{"compound": "(001)-oriented rock-salt tin telluride surface", "system": "thickness t = 6.3 Å", "method": "DFT-PBEsol", "surface formation energy [J/m2]": 0.21}
{"compound": "AlCu3", "system": "(111) film, about 8 Å thick, with Fe for the outermost Al", "method": "DFT-PBE", "electron work function [eV]": 4.79}